Computed values

When the (100) surface of AlPb (C2/m) (10.6 Å film) is calculated with PBE (remark: doubtful: it includes the strain energy of another functional's geometry), the surface energy per unit area is 0.40 J/m^2.
When a (110)-oriented surface of zincblende copper(I) bromide (t_film = 11.8 Å) is calculated with revPBE+U (remark: doubtful: it includes the strain energy of another functional's geometry), the surface energy per unit area is -0.01 J/m^2.